At the HSE06 level, tetragonal Pt3P2 [P-4m2, no. 115] (constrained to the Rh3P2 lattice) shows a density of states N(E) averaged over approximately EF ± 0.2 eV of 0.346 states/eV per atom. According to r²SCAN+rVV10, monoclinic W4Si3Ge [C2/m, no. 12] has a density of states N(E) averaged over approximately EF ± 0.2 eV of 0.541 states/eV per atom. According to HSEsol, orthorhombic Zn2ZrAg [Amm2, no. 38] (constrained to the MgZrZn2 lattice) has a density of states N(E) averaged over approximately EF ± 0.2 eV of 0.477 states/eV per atom and a mean carrier speed at the Fermi energy of 4.683 10⁵ m/s. At the r²SCAN+SOC level, tetragonal Au3HgY2Mg2 [I4mm, no. 107] shows a density of states N(E) averaged over approximately EF ± 0.2 eV of 0.459 states/eV per atom. At the PBEsol level, Ca2Ga3Al [Cm] shows a density of states N(E) averaged over approximately EF ± 0.2 eV of 0.351 states/eV per atom, a Hill shear modulus of 36.88 GPa, a polycrystalline Young's modulus (Hill) of 90.55 GPa, a Voigt-Reuss-Hill Poisson ratio ν_VRH of 0.228, a longitudinal sound speed in the polycrystalline material of 4.987 km/s and a polycrystalline transverse sound velocity of 2.961 km/s. According to PBEsol, trigonal Al2MoTi3 [P-3m1, no. 164] has a density of states N(E) averaged over approximately EF ± 0.2 eV of 0.448 states/eV per atom, a Hill shear modulus of 70.07 GPa, a polycrystalline Young's modulus (Hill) of 181.3 GPa, an elastic stiffness c11 of 257.4 GPa, an elastic stiffness c12 of 113.7 GPa and an elastic stiffness c13 of 75.75 GPa. At the LDA level, Mn2CoZn [P4mm] (+0.75% biaxial strain in the (100) plane) shows a density of states N(E) averaged over approximately EF ± 0.2 eV of 1.353 states/eV per atom, a mean carrier speed at the Fermi energy of 1.524 10⁵ m/s, a spin polarisation near the Fermi level of -22.57 % and a largest local spin magnetic moment μ_spin of 3.610 μ_B. At the PBEsol level, HfIrCo4 [F-43m] shows a density of states N(E) averaged over approximately EF ± 0.2 eV of 1.236 states/eV per atom, a spin polarisation near the Fermi level of -65.30 %, a Hill shear modulus of 100.2 GPa, a polycrystalline Young's modulus (Hill) of 264.3 GPa, an elastic stiffness c11 of 366.6 GPa and an elastic stiffness c12 of 181.7 GPa. According to r²SCAN-L, tetragonal AuNiZn4 [P4/mmm, no. 123] (constrained to the Pt4NiAu lattice) has a density of states N(E) averaged over approximately EF ± 0.2 eV of 0.376 states/eV per atom. According to optB86b-vdW, tetragonal AuCuSr2O4 [P4/mmm, no. 123] has a density of states N(E) averaged over approximately EF ± 0.2 eV of 0.832 states/eV per atom and a largest local spin magnetic moment μ_spin of 0.009 μ_B. According to r²SCAN, hexagonal Al3CoY3Si2 [P-62m, no. 189] has a density of states N(E) averaged over approximately EF ± 0.2 eV of 0.264 states/eV per atom. According to r²SCAN-L, tetragonal InLa2MgN [P4/mmm, no. 123] has a density of states N(E) averaged over approximately EF ± 0.2 eV of 0.312 states/eV per atom. According to TPSS, orthorhombic VTi2Si3 [Amm2, no. 38] (under biaxial strain of +1.6% in the (100) plane) has a density of states N(E) averaged over approximately EF ± 0.2 eV of 0.667 states/eV per atom. At the PBEsol+SOC level, tetragonal NiCoTe2O2 [P4mm, no. 99] (under biaxial strain of -2.4% in the (001) plane) shows a density of states N(E) averaged over approximately EF ± 0.2 eV of 0.721 states/eV per atom, a largest local spin magnetic moment μ_spin of 0.464 μ_B and a max. abs. orbital moment on a single atom of 0.066 μ_B. According to PBEsol, hexagonal WYB4 [P6/mmm, no. 191] has a density of states N(E) averaged over approximately EF ± 0.2 eV of 0.268 states/eV per atom, a Hill shear modulus of 206.0 GPa, a polycrystalline Young's modulus (Hill) of 483.5 GPa, an elastic stiffness c11 of 529.7 GPa, an elastic stiffness c12 of 80.39 GPa and an elastic stiffness c13 of 145.5 GPa. At the HSE06 level, tetragonal AlIr2Ti [I4/mmm, no. 139] shows a density of states N(E) averaged over approximately EF ± 0.2 eV of 0.183 states/eV per atom, a mean carrier speed at the Fermi energy of 9.083 10⁵ m/s, a Hill shear modulus of 142.7 GPa, a polycrystalline Young's modulus (Hill) of 361.9 GPa, an elastic stiffness c11 of 415.8 GPa and an elastic stiffness c12 of 194.5 GPa. At the r²SCAN level, trigonal PbBe2S3 [P-3m1, no. 164] shows a density of states N(E) averaged over approximately EF ± 0.2 eV of 0.068 states/eV per atom. At the HISS level, tetragonal Zn2Sr3Ba [P4mm, no. 99] shows a density of states N(E) averaged over approximately EF ± 0.2 eV of 0.850 states/eV per atom. According to HSEsol, hexagonal Al3Ir2Lu [P6/mmm, no. 191] has a density of states N(E) averaged over approximately EF ± 0.2 eV of 0.452 states/eV per atom. According to GAM, orthorhombic AlAgMg [Cmcm, no. 63] (constrained to the MgCuAl lattice) (remark: doubtful: it relaxed to a cell whose proportions differ from the given one's by over 8%) has a density of states N(E) averaged over approximately EF ± 0.2 eV of 0.331 states/eV per atom. At the r²SCAN level, Ba2AgCuS4 [P4/mmm] shows a density of states N(E) averaged over approximately EF ± 0.2 eV of 0.336 states/eV per atom. At the HSE06 level, orthorhombic SnNi2Y2 [Immm, no. 71] shows a density of states N(E) averaged over approximately EF ± 0.2 eV of 0.348 states/eV per atom. According to PBEsol+SOC, tetragonal Co2ZrCa [P4/mmm, no. 123] (remark: doubtful) has a density of states N(E) averaged over approximately EF ± 0.2 eV of 0.674 states/eV per atom. At the HSE06+D3(BJ) level, trigonal Pt3TeS2Se3 [P3m1, no. 156] (remark: doubtful: it relaxed to a cell whose proportions differ from the given one's by over 8%) shows a density of states N(E) averaged over approximately EF ± 0.2 eV of 0.202 states/eV per atom.